Formula, Symmetry, Case, Method, Remark, Result
wurtzite aluminum nitride, No. 186, "Hf-vacancy pair (Hf_Al–V_N), spin-polarized, total moment 2 μB at charge state 0 and 1 μB at charge state -1", HSE06 + one-dimensional multiphonon theory, "the carrier changes its orbital on the way; from an extrapolated curve; such values missed their lab check badly, and real capture can be far faster", "σn (direct multiphonon, 300 K, q = 0) 1.3e-18 cm²; σn (direct multiphonon, 150 K, q = 0) 1.4e-18 cm²; σn (direct multiphonon, 450 K, q = 0) 1.7e-18 cm²; electron capture coefficient Cn at room temperature by direct multiphonon capture, initial charge state 0 2.9e-11 cm³/s; thermal activation energy of σn near 300 K, electron capture at q = 0 0.01 eV"
molybdenite (molybdenum disulfide), No. 194, "substitutional Re impurity at the Mo site, spin-polarized, total moment 0 μB at charge state +1 and 1 μB at charge state 0", DD-r²SCAN + one-dimensional multiphonon theory with HSE06 coupling, "the carrier changes its orbital on the way; from an extrapolated curve; other routes probably dominate; near or past the s-wave limit, so it only shows fast capture; such values missed their lab check badly, and real capture can be far faster", "σn (direct multiphonon, 300 K, q = +1) 2.2e-14 cm²"
cubic yttrium oxide, -, "substitutional Ti impurity at the Y site, Y site with O coordination number 6 and average bond distance 2.28 Å, supercell moment 1 μB for charge +2, 0 μB for charge +1, metastable atomic arrangement for charge +1", DD-r²SCAN + one-dimensional multiphonon theory with HSE06 coupling, "the host also self-traps holes; from an extrapolated curve; such values missed their lab check badly, and real capture can be far faster", hole capture cross section by direct multiphonon emission at room temperature for the defect in charge state +1 3.7e-19 cm²
zircon-type ZrSiO4, -, "O monovacancy, spin-polarized, total moment 0 μB at charge state +2 and 1 μB at charge state +1", HSE06 + one-dimensional multiphonon theory, "one charge is never the lowest (negative U); one vibration describes it poorly; other routes probably dominate; such values missed their lab check badly, and real capture can be far faster", "hole capture cross section by direct multiphonon emission at room temperature for the defect in charge state +1 9.4e-24 cm²; hole capture cross section by direct multiphonon emission at 450 K for the defect in charge state +1 6.5e-23 cm²; hole capture coefficient Cp at room temperature by direct multiphonon capture, initial charge state +1 5.6e-17 cm³/s; thermal activation energy of σp near 300 K, hole capture by the defect in charge state +1 0.12 eV"
silicon-I, -, "Bi-C pair (Bi_Si–C_Si), spin-polarized, total moment 1 μB at charge state 0 and 0 μB at charge state -1", HSE06 + one-dimensional multiphonon theory, "such values missed their lab check badly, and real capture can be far faster", "σn (direct multiphonon, 300 K, q = 0) 4.1e-14 cm²; σn (direct multiphonon, 150 K, q = 0) 7.3e-14 cm²; σn (direct multiphonon, 450 K, q = 0) 2.8e-14 cm²; electron capture coefficient Cn at room temperature by direct multiphonon capture, initial charge state 0 8.5e-07 cm³/s; thermal activation energy of σn near 300 K, electron capture at q = 0 -0.02 eV"
m-zirconia, -, "substitutional Pd impurity at the Zr site, spin-polarized, total moment 0 μB at charge state -2 and 1 μB at charge state -3", r²SCAN + one-dimensional multiphonon theory with HSE06 coupling, "other routes probably dominate; such values missed their lab check badly, and real capture can be far faster", "σn (direct multiphonon, 300 K, q = -2) 1.3e-21 cm²"
4H-silicon carbide, -, "Ge-H pair (Ge_Si–H_i), at the k site of the Si sublattice, magnetization 0 μB (charge state +1) and 1 μB (charge state 0), metastable geometry in charge state +1", HSE06 + one-dimensional multiphonon theory, "one charge is never the lowest (negative U); one vibration describes it poorly; from an extrapolated curve; other routes probably dominate; such values missed their lab check badly, and real capture can be far faster", "σn (direct multiphonon, 300 K, q = +1) 7.3e-16 cm²; σn (direct multiphonon, 150 K, q = +1) 1.3e-15 cm²; σn (direct multiphonon, 450 K, q = +1) 7.9e-16 cm²; electron capture coefficient Cn at room temperature by direct multiphonon capture, initial charge state +1 1.4e-08 cm³/s; thermal activation energy of σn near 300 K, electron capture at q = +1 -0.01 eV"
beta-Ga2O3, C2/m, "Cd on Ga's site, on the Ga site with 6 O neighbours at a mean 2.00 Å, net spin 2 μB at charge +1 and 1 μB at charge 0", DD-r²SCAN + one-dimensional multiphonon theory with HSE06 coupling, "the carrier moves to other atoms on the way, and a lower barrier may exist; the host also self-traps holes; such values missed their lab check badly, and real capture can be far faster", hole capture cross section by direct multiphonon emission at room temperature for the defect in charge state 0 5.4e-16 cm²
wurtzite zinc oxide, No. 186, "F-vacancy pair (F_O–V_Zn), spin-polarized, total moment 2 μB at charge state +1 and 1 μB at charge state 0", HISS + one-dimensional multiphonon theory with HSE06 coupling, "such values missed their lab check badly, and real capture can be far faster", hole capture cross section by direct multiphonon emission at room temperature for the defect in charge state 0 1.2e-14 cm²
hexagonal gallium nitride, -, "interstitial Ta, overall spin moment 1 μB when the defect charge is +4, 0 μB when it is +3, metastable arrangement when it is +4", HSE06 + one-dimensional multiphonon theory, "the same atoms are lower as another defect; an unsure charge correction; from an extrapolated curve; other routes probably dominate; such values missed their lab check badly, and real capture can be far faster", "σn (direct multiphonon, 300 K, q = +4) 4.1e-22 cm²; σn (direct multiphonon, 150 K, q = +4) 2.3e-23 cm²; σn (direct multiphonon, 450 K, q = +4) 8.5e-21 cm²; electron capture coefficient Cn at room temperature by direct multiphonon capture, initial charge state +4 1.1e-14 cm³/s; thermal activation energy of σn near 300 K, electron capture at q = +4 0.17 eV"
low quartz (silica), -, "S-Zr pair (S_O–Zr_Si), spin-polarized, total moment 1 μB at charge state +1 and 0 μB at charge state 0", r²SCAN + one-dimensional multiphonon theory with HSE06 coupling, "it has rearranged away from the named sites; one vibration describes it poorly; depends on where the coupling is taken; such values missed their lab check badly, and real capture can be far faster", hole capture cross section by direct multiphonon emission at room temperature for the defect in charge state 0 1.6e-15 cm²
monoclinic hafnium oxide, -, "Al-Al pair (Al_Hf–Al_Hf), overall spin moment 1 μB when the defect charge is -1, 0 μB when it is -2, metastable arrangement when it is -2", HSE06 + one-dimensional multiphonon theory, "one charge is never the lowest (negative U); one vibration describes it poorly; the host also self-traps holes; from an extrapolated curve; near or past the s-wave limit, so it only shows fast capture; such values missed their lab check badly, and real capture can be far faster", "hole capture cross section by direct multiphonon emission at room temperature for the defect in charge state -2 5.8e-12 cm²; hole capture cross section by direct multiphonon emission at 150 K for the defect in charge state -2 1.2e-11 cm²; hole capture cross section by direct multiphonon emission at 450 K for the defect in charge state -2 3.6e-12 cm²; hole capture coefficient Cp at room temperature by direct multiphonon capture, initial charge state -2 3.8e-05 cm³/s; thermal activation energy of σp near 300 K, hole capture by the defect in charge state -2 -0.03 eV"